Simulation summary

1. reduced-density amorphous InGaZnO4 (ρ = 5.53 g cm⁻³), Zn atom (neighbours O at 1.92, 2.08, 2.11, 2.12 and 2.17 Å; nearest metal Ga at 2.90 Å; 2.27 Å from the defect) at interstitial H (charge +1; as a hydroxyl; nearest metals Zn at 2.3 Å, Zn at 2.4 Å, In at 2.5 Å, Ga at 2.7 Å and Ga at 3.4 Å): r2SCAN (remark: not checked against measurements; a learned potential made the glass; without the cell's charged background, about 0.2 eV higher per unit of positive charge; with the core hole its sign may differ) initial-state Zn 1s core-level binding energy shift relative to the Zn average in the defect-free film 0.07 eV, ΔE_B(Zn 1s, initial state) with respect to the same site in the defect-free cell 0.43 eV
2. quartz (SiO2) [P3_221], native Si interstitial (Si_i), charge +2, atom: Si with 2 O at 1.62 to 1.99 Å, part of the defect: HSE06 ΔSCF on r²SCAN geometries (remark: such values missed their lab check; the frozen core may make Si's shifts 10 to 20% too large) Si 2p core-electron binding energy shift (ΔCEBE) relative to the pristine lattice 1.22 eV